DFT results

When NbTeS4 in #12 is calculated with rVV10 (remark: doubtful: the cell and its end members may not have kept one structure), the energy of mixing from TeS2 and NbS2 in the C2 structure is 76.33 meV/atom.